When MgHF [P4/nmm] is calculated with SevenNet-l3i5 (machine-learned potential), the formation energy is -1.8 eV/atom.
We ran AM05 on Ru2PtNiAl4 [P4mm] (remark: doubtful: it includes the strain energy of another functional's geometry) and found that its formation energy is -0.8 eV/atom.
We ran GGA-PBEsol on AgCd2InSe4 [Cm] and found that its formation energy is -0.4 eV/atom.
When Sc2PAlO6 [R3] is calculated with GGA-PBEsol, the formation energy is -2.9 eV/atom.
We ran GGA-PBEsol on Na2MnF6 [P-31m] (ferromagnetic) and found that its formation energy is -2.6 eV/atom.
We ran GGA-PBEsol on CoGe2 [C2/m] and found that its formation energy is -0.2 eV/atom.
We ran r2SCAN meta-GGA on HfRu5Si4 [P4/mmm] and found that its formation energy is -0.7 eV/atom.
When NaSr2Pb2B3N6 [Fmmm] is calculated with r2SCAN meta-GGA, the formation energy is -0.7 eV/atom.
When Si24H56BiI9N4 [P-1] is calculated with GGA-PBEsol, the formation energy is -0.1 eV/atom.
When Cd5HgSe4Te2 [P3m1] is calculated with GGA-PBEsol, the formation energy is -0.4 eV/atom.
When La2CCl2 [P-3m1] is calculated with rVV10, the formation energy is -1.5 eV/atom.
When Ag2HgSnS2Se2 [Cm] is calculated with PET-OMat-S (machine-learned potential), the formation energy is -0.2 eV/atom.
We ran SevenNet-0 (machine-learned potential) on NbS [P4/nmm] and found that its formation energy is -1.0 eV/atom.
When Nb3Ni4 [I4/mmm] is calculated with r2SCAN meta-GGA, the formation energy is -0.2 eV/atom.
When GaSn [P-6m2] is calculated with DFT-LDA, the formation energy is 0.1 eV/atom.
When ordered Ta0.5Nb0.5W2Mo [P-4m2] is calculated with SCAN (remark: doubtful: it includes the strain energy of another functional's geometry), the formation energy is -0.1 eV/atom.
We ran r2SCAN meta-GGA on In8B2AsPSb8 [C222] and found that its formation energy is 0.0 eV/atom.
We ran rMS-RPBEl on CaCuAs [P63/mmc] and found that its formation energy is -0.8 eV/atom.
When TiNbRu3Al3 [Pmm2] is calculated with GGA-PBEsol, the formation energy is -0.4 eV/atom.
We ran PET-MAD-S 1.6+D3(BJ) (machine-learned potential) on Ga5Al2Sb7 [I-4m2] and found that its formation energy is -0.2 eV/atom.
When SrGeH6 [R-3m] is calculated with SOGGA, the formation energy is -0.1 eV/atom.
When ordered In0.4Al0.6As0.8P0.2 [I-4m2] is calculated with GGA-PBEsol, the formation energy is -0.3 eV/atom.
We ran BEEF-vdW on Nb5Mo3 [P4/mmm] (remark: doubtful: it includes the strain energy of another functional's geometry) and found that its formation energy is -0.1 eV/atom.
We ran RPA@PBEsol on MgHf3N [Pm-3m] (remark: doubtful: it includes the strain energy of another functional's geometry) and found that its formation energy is -0.6 eV/atom.
When ordered Mg0.6Cd0.2Hg0.2Se0.2Te0.8 [Cm] is calculated with DFT-LDA (remark: doubtful: it includes the strain energy of another functional's geometry), the formation energy is -0.6 eV/atom.
We ran HSE06 hybrid DFT on GdSbO4 [P2/c] (remark: doubtful: it includes the strain energy of another functional's geometry) and found that its formation energy is -2.4 eV/atom.
We ran r2SCAN meta-GGA on Y2ZnN [Cmcm] and found that its formation energy is -1.1 eV/atom.
We ran MS-B86bl on La2FeNiO6 [R-3] (remark: doubtful: it includes the strain energy of another functional's geometry) and found that its formation energy is -2.3 eV/atom.
When YCoGeSi [Cmcm] is calculated with GGA-PBEsol, the formation energy is -0.8 eV/atom.
When Ni5Au3In4 [P3m1] is calculated with DFT-LDA (remark: doubtful: it includes the strain energy of another functional's geometry), the formation energy is 0.0 eV/atom.
We ran PET-OMAD-S (machine-learned potential) on ordered In0.8Al0.2P0.6As0.4 [Imm2] and found that its formation energy is -0.3 eV/atom.
We ran PET-OMAD-S (machine-learned potential) on ordered PbS0.25Se0.25Te0.5 [Fmmm] and found that its formation energy is -0.4 eV/atom.